Compound & Space group & System & Theory & Remark & Result \\
\hline
wurtzite BeO & P63mc & F on O's site next to F on O's site, charge -2, atom: F with 2 Be at 1.52 to 1.68 Å, part of the defect & PBEsol ΔSCF on r²SCAN geometries & such values missed their lab check, which had only other elements & ΔE$_{B}$(F 1s) relative to F_O (q = +1) -4.36 eV \\
hydroxylated β-Ga2O3(010), with 5.8 terminal OH and 5.8 bridging OH per nm² & - & F atom (bonded to Mo, and to Ga of the surface; one of 3 alike) of intact adsorbed MoF6, coverage 0.73 per nm² & HSE06 ΔSCF on r²SCAN+rVV10 geometries & not checked against measurements; at best metastable, as a reacted form is lower; a bond of the surface opens & F 1s core-level shift (CLS) from the line of F bound to Mo in gas-phase MoF$_{6}$ -2.58 eV \\